Calculated properties

With r2SCAN, we obtain for the (1-10) surface of Ba6Bi2O11 (P1, #1) (remark: may be polar) a surface energy γ of 0.60 J m⁻². With r2SCAN, we obtain for the (01-13) surface of La3RhSe2 (P-3m1) a surface energy γ of 0.69 J m⁻². With r2SCAN, we obtain for the (012) surface of MnPdGe (Pnma, #62) a surface energy γ of 1.23 J m⁻². With r2SCAN, we obtain for the (11-20) surface of Cr2Se3 (P-31c) a surface energy γ of 0.78 J m⁻². Calculations on the (110) surface of BaMn2SbP (I4mm) with r2SCAN yield a surface energy γ of 0.89 J m⁻². Calculations on the (100) surface of Li6Ta3Cl13 (Fm-3m, #225) with r2SCAN yield a surface energy γ of 0.06 J m⁻². Calculations on the (110) surface of zinc gallium sulfide (P-42m, #111) with PBEsol yield a surface energy γ of 0.65 J m⁻². With r2SCAN+rVV10, we obtain for the (0001) surface of B34O9S28 (R3, #146) a surface energy γ of 0.14 J m⁻².